Computed values

At the strained cells' stresses (r2SCAN+rVV10) level, YRhTe in F-43m, no. 216 (temperature: 600, bands: hse06, carriers: holes, doping: 19) shows a longitudinal modulus C$_{L}$ as entered in AMSET of 177 GPa. At the strained cells' stresses (r2SCAN) level, ordered W$_{0.5}$Mo$_{0.5}$Te$_{2}$ in Cm, no. 8 (temperature: 600, bands: hse06, carriers: holes, doping: 19) shows a longitudinal modulus C$_{L}$ as entered in AMSET of 52 GPa. At the strained cells' stresses (r2SCAN) level, HgGa$_{4}$P$_{4}$Se in R3m, no. 160 shows a longitudinal modulus C$_{L}$ as entered in AMSET of 138 GPa. According to strained cells' stresses (r2SCAN+D4), Y2GeI2 in R-3m (temperature: 900, carriers: electrons, doping: 19) has a longitudinal modulus C$_{L}$ as entered in AMSET of 45 GPa. At the strained cells' stresses (r2SCAN+U) level, Pb$_{2}$WO$_{5}$ in C2/m, no. 12 (temperature: 900, bands: hse06, carriers: electrons, doping: 19) shows a longitudinal modulus C$_{L}$ as entered in AMSET of 56 GPa. According to strained cells' stresses (r2SCAN), Li$_{2}$HfTiRh$_{2}$GeSi in R3m, no. 160 (temperature: 900, bands: hse06, carriers: holes, doping: 19) has a longitudinal modulus C$_{L}$ as entered in AMSET of 261 GPa. According to strained cells' stresses (r2SCAN+rVV10), Ga$_{2}$Te$_{5}$ (digallium pentatelluride) in P4/nnc, no. 126 (temperature: 600, bands: hse06, carriers: holes, doping: 19) has a longitudinal modulus C$_{L}$ as entered in AMSET of 49 GPa. According to strained cells' stresses (r2SCAN), NaTaSe$_{2}$ in P6$_{3}$/mmc, no. 194 (temperature: 300, bands: hse06, carriers: holes, doping: 19) has a longitudinal modulus C$_{L}$ as entered in AMSET of 135 GPa. According to strained cells' stresses (r2SCAN+rVV10), Ba$_{2}$AuBi in Fm-3m, no. 225 (temperature: 300, bands: hse06, carriers: holes, doping: 19) has a longitudinal modulus C$_{L}$ as entered in AMSET of 58 GPa. According to strained cells' stresses (r2SCAN+rVV10), AuAlTe$_{2}$ in Ibam, no. 72 (temperature: 600, bands: hse06, carriers: electrons, doping: 19) has a longitudinal modulus C$_{L}$ as entered in AMSET of 44 GPa. According to strained cells' stresses (r2SCAN+rVV10), GaSe$_{3}$ in P-1, no. 2 (temperature: 900, bands: hse06, carriers: holes, doping: 19) has a longitudinal modulus C$_{L}$ as entered in AMSET of 27 GPa. According to strained cells' stresses (r2SCAN), half-Heusler ZrPtSn (temperature: 900, bands: hse06, carriers: holes, doping: 19) has a longitudinal modulus C$_{L}$ as entered in AMSET of 240 GPa.